First-principles data

DD-PBE0 on HSE06 geometries run on ZnO, Zn-site Na complexed with Zn-site Cu, charge 0, spin 1, about Cs symmetry, nucleus: Zn with 4 O at 1.95 to 2.03 Å, 3.22 Å from the atom with the most spin, mean of 2 alike (remark: the isotropic part lacks core polarization) finished: isotropic ⁶⁷Zn hyperfine coupling a = -2.94 MHz, axial ⁶⁷Zn hyperfine coupling b (A∥ = a + 2b) = 0.40 MHz
PBE0-D3(BJ)/SMD//B3LYP-D4 run on rupture of the Si–Si bond in Si(OH)₃-SiH₃ (a cluster representing silicon) by hydrolysis in aqueous medium with H₃PO₄ as promoter, with 3 extra explicit water molecules and 1 M etchant, via an associative route (remark: this method missed its lab check) finished: Gibbs energy of the intermediate relative to the separated reactants (adduct, 25 °C) = 62.7 kJ/mol
HSE06 ΔSCF run on Si₃N₄ on polar GaN surfaces, Si atom (bonded to 3 N at 1.73 to 1.80 Å; 1.7 Å from the defect's centre; 4.5 Å into the amorphous Si3N4 from the interface at the Ga face (0001) of GaN) at an N vacancy (charge 0; spin moment 1 μB; 3.4 Å into the amorphous Si3N4 from the interface at the Ga face (0001) of GaN) in a stack (remark: atoms' shifts narrowly missed their lab check; one small model of the interface; the mean of any spin-split line; the frozen core made Si's shifts 12% too large in test molecules) finished: core-level Si 2p binding-energy shift (relative to the same atom without the defect) = -0.82 eV
r2SCAN+rVV10 run on bare hexagonal La₂O₃(0001), band of the Hf-O stretch of O bonded to Hf and two La (one mode per cell) at the reacting site after the step HfCl4 → HfCl3* + Cl*, cell area 1.2 nm² (remark: not checked against measurements; other bonds also changed, which the equation doesn't show; the product may have lower forms) finished: infrared intensity (per cell, field normal to the surface) = 110 km/mol
optB88-vdW//rev-vdW-DF2 run on dissociation step *CNH₂ → *NH₂ + *C on the (0001) facet of Ti₅Si₃ terminated by both Si and Ti (remark: not checked against measurements; the program warned about an electronic state; an adsorbed atom has sunk below the surface) finished: reaction energy (each species adsorbed separately) = -3.23 eV
rev-vdW-DF2 run on SiH3N(CH3)2 adsorbed on Si-terminated Mo3Si(110) precovered with 7.4 Br per nm², 1.35 nm² cell finished: net Bader charge on the adsorbate = 0.06 e, work function change on adsorption = -0.28 eV, highest harmonic wavenumber of the adsorbate = 3009 cm-1
DFT-r2SCAN run on zincblende ZnS, Cr interstitial migration, path: the lowest for long-range travel, charge +1 (remark: not checked against measurements) finished: migration barrier at a hydrostatic volume change of -1.5% = 0.577 eV, migration barrier at a hydrostatic volume change of +1.5% = 0.514 eV, migration barrier at -2% biaxial strain in the (001) plane in the most favourable orientation = 0.576 eV, migration barrier at +2% biaxial strain in the (001) plane in the most favourable orientation = 0.507 eV, migration barrier at -1% strain under uniaxial stress along [110] in the most favourable orientation = 0.540 eV, migration barrier at +1% strain under uniaxial stress along [110] in the most favourable orientation = 0.524 eV
RPBE//rev-vdW-DF2 run on reaction Rh(acac)(cod)* → Rh(cyclo[CH2CH2CHCHCH2CHCHCH])(acac)* + H* on Rh(111) precovered with 7.6 O per nm², 1.57 nm² cell, acac: acetylacetonate, cod: 1,5-cyclooctadiene (remark: the layer has a lower arrangement that the search missed; the layer rearranges into a higher form than its reference, and a lower one may exist; the search may have missed a lower arrangement of the layer) finished: energy of the transition state relative to the gas-phase reactant = 3.65 eV, energy of the transition state less that on the clean surface, both relative to the gas = 2.09 eV
r2SCAN+rVV10//rev-vdW-DF2 run on adsorbed CH₂ on Mo(110) with preadsorbed (CH₃)₃CN at 2.9 per nm², surface cell area 1.75 nm² (remark: the same calculation in rev-vdW-DF2 missed its lab check on clean surfaces) finished: formation energy (against CH4(g) and H2(g)) = 0.36 eV
DFT-HSE06 run on m-HfO₂, Hf-site Lu complexed with O-site F, ground-state structure at each charge state q (remark: not checked against measurements) finished: relaxation volume (charge +1, Fermi level at the valence band top) = 4.8 Å³, relaxation volume (charge +1, Fermi level at the conduction band bottom) = 4.9 Å³
HISS run on extra oxygen atom in an interstitial position near the SiO₂/SiC(112̄0) boundary (4H polytype), host a-SiO₂, depth from interface 1: 0.0 Å, bonded neighbors: 3 Si at q = +2, 2 Si at q = -2 (remark: one site in one model; the defect moves or rebonds away from this site; the same calculation in HSE06 missed its lab check) finished: transition level above valence band of 4H-SiC (0/-2) = 3.18 eV
binary-encounter-Bethe (BEB) theory on G0W0 levels//ωB97X-D3(BJ) run on gaseous RuCp(allyl), name: (allyl)(cyclopentadienyl)ruthenium (remark: not checked against measurements) finished: total electron-impact ionization cross section at 50 eV = 27.6 Å², total electron-impact ionization cross section at 70 eV = 28.6 Å², total electron-impact ionization cross section at 100 eV = 27.6 Å², total electron-impact ionization cross section at 200 eV = 21.7 Å², total electron-impact ionization cross section at 500 eV = 12.6 Å², total electron-impact ionization cross section at 1000 eV = 7.64 Å²